- CaF8Mg3 in Pm-3m, no. 221: MACE-MPA-0 (machine-learned potential) (remark: doubtful: the cell and its end members may not have kept one structure) ΔE_mix vs. Fm-3m CaF2 and Fm-3m MgF2 42.69 meV/atom
- Ca3F8Mg in Pm-3m, no. 221: DFT (PBEsol) (remark: doubtful: it includes the strain energy of another functional's geometry) ΔE_mix vs. Fm-3m CaF2 and Fm-3m MgF2 27.51 meV/atom
- CaF4Mg in P4/mmm, no. 123: r²SCAN+D4 (remark: doubtful: it includes the strain energy of another functional's geometry) ΔE_mix vs. Fm-3m CaF2 and Fm-3m MgF2 51.99 meV/atom